DFT results

A neutral S-on-Se antisite defect (site 8 of 9) in Ti2Sn3SSe9 (P1) (30 atoms/cell) was studied in HSE06+D3(BJ), where its N(E) within ~0.4 eV of E_F equals 0.184 states/eV per atom.
Within PET-OMat-S (machine-learned potential), a (010) slab of La2NiAu2 (C2/m) (8.0-Å-thick slab) is found to have a surface formation energy of 0.9 J m-2.
Within PBEsol, MgCdHg8S8Se2 (C2) is found to have an excess enthalpy over a mechanical mixture of Imm2 MgHg4S4Se and Imm2 CdHg4S4Se of 0.707 meV/atom.
Within HSE06, substitutional C on the N site (site 2 of 2) in Ti4N3 (I4/mmm) (16.7% C doping) is found to have a N(E) within ~0.4 eV of E_F of 0.427 states/eV per atom.
Within PBEsol, Hf2Sb (Fmmm) is found to have a N(E) within ~0.4 eV of E_F of 0.635 states/eV per atom.
Substitutional Rh on the Co site in FeCoSi (P-62m) (1-in-9 replacement) was studied in PBEsol, where its N(E) within ~0.4 eV of E_F equals 0.886 states/eV per atom, its spin polarization near the Fermi level equals -50.60 %, its total spin moment per cell equals 24.23 Bohr magnetons and its largest on-site spin moment equals 2.356 Bohr magnetons.
Within PBEsol, a neutral Co-on-Yb antisite defect in cubic Laves phase YbCo2 (24 atoms/cell) is found to have a spin polarization near the Fermi level of -63.26 % and a largest on-site spin moment of 1.814 Bohr magnetons.
Within Stillinger-Weber (force field), Cd5S3SeTe (Imm2) is found to have an atomic volume of 27 Å³ per atom.
A neutral vacancy on the Sr sublattice in SrYPt2Ga2 (C2/m) (24 atoms/cell) was studied in r²SCAN+SOC, where its N(E) within ~0.4 eV of E_F equals 0.547 states/eV per atom.
Within r2SCAN, Cd substituting for Ru in RuSn2 (I4/mcm) (1 in 8) is found to have a substitutional energy of 0.4 eV.
Nb3Co8Pt (P3m1) was studied in SOGGA11 (remark: not the ground state), where its N(E) within ~0.4 eV of E_F equals 1.359 states/eV per atom, its spin polarization near the Fermi level equals -4.15 % and its largest on-site spin moment equals 0.432 Bohr magnetons.
CsKRb2Ca4As4 (I4mm) was studied in PBEsol, where its bulk modulus B equals 23 GPa.
Cs4CdNi3F12 (R-3m) was studied in r²SCAN+rVV10, where its largest on-site spin moment equals 1.744 Bohr magnetons.
Mg6Hg4SeSTe8 (Pm) was studied in M05, where its computed bandgap equals 2.4 eV.
A (110) slab of beta-W (15.1-Å-thick slab) was studied in GAM (remark: doubtful: it includes the strain energy of another functional's geometry), where its surface formation energy equals 4.4 J m-2. In the lab, W (Im-3m) shows a mean surface energy of 2.9 J/m².
Within PET-OMat-S (machine-learned potential), a neutral vacancy on the Cd sublattice (site 6 of 6) in ordered Cd0.75Hg0.25S (P1) (32-site supercell, all Δμ = 0 relative to the elemental phases) is found to have an E_f of 3.7 eV.
Within r2SCAN, a neutral vacancy on the N sublattice (next to 2 Sc and 4 Zr) in Sc3Zr5N8 (R-3m) (32-site supercell, all Δμ = 0 relative to the elemental phases) is found to have an E_f of 3.9 eV.
Within HSE06, the (010) surface of Ba2HgO2Br2 (C2/m) (10.6 Å film) is found to have a computed bandgap of 4.3 eV.
Within HSE06, a (100) slab of MgIn2Ga2 (P4/mbm) (10.8-Å-thick slab) is found to have a computed bandgap of 0.0 eV.
EuCa6 (R-3) was studied in LDA (VWN), where its N(E) within ~0.4 eV of E_F equals 1.698 states/eV per atom, its spin polarization near the Fermi level equals 23.53 % and its largest on-site spin moment equals 6.879 Bohr magnetons.
A (100) slab of SrMg2Sn2 (P4/nmm) (4.7-Å-thick slab) was studied in MS-PBEl (remark: doubtful), where its WF equals 3.2 eV.
ordered NiBr0.5Cl1.5 (P1) was studied in r2SCAN (remark: doubtful: it includes the strain energy of another functional's geometry), where its excess enthalpy over a mechanical mixture of P21/c NiCl2 and P21/c NiBr2 equals 2.335 meV/atom.
Within HSE06, a (110) slab of Y8IrZn2 (C2/m) (4.8-Å-thick slab) (remark: doubtful: it includes the strain energy of another functional's geometry) is found to have a surface formation energy of 1.0 J m-2.
Within HSE06, SrMo2Si2C (P4/mmm) is found to have a N(E) within ~0.4 eV of E_F of 0.278 states/eV per atom.
Within HSE06, Ba2SrIn2P4 (C2/m) is found to have a computed bandgap of 1.1 eV.
Within PET-OMat-S (machine-learned potential), substitutional Mn on the vanadium site in Ta2VMoC2 (P3m1) (1-in-4 replacement) is found to have a substitutional energy of 0.9 eV.
A (10-11) slab of AgCu8 (R-3) (3.8-Å-thick slab) was studied in r2SCAN, where its surface formation energy equals 1.8 J m-2.
Within r²SCAN+rVV10, a neutral Si vacancy (site 3 of 4) in Sn2Si4C3Ge3 (Pm) (24-atom cell, from the pure elements) is found to have an E_f of 0.0 eV.
A (110) slab of InTeS (P21/c) (8.4-Å-thick slab) was studied in r2SCAN, where its surface formation energy equals 0.3 J m-2.
Within PBEsol, a (010) slab of Y2CrMoCSi2 (Cm) (5.6-Å-thick slab) is found to have a surface formation energy of 2.3 J m-2.
Zn3Ga2Ge3N8 (Cmm2) was studied in r2SCAN, where its N(E) within ~0.4 eV of E_F equals 0.034 states/eV per atom.
Within r2SCAN, a (11-20) slab of Pt2CuIn4 (R-3m) (10.7-Å-thick slab) is found to have a N(E) within ~0.2 eV of E_F of 0.440 states/eV per atom.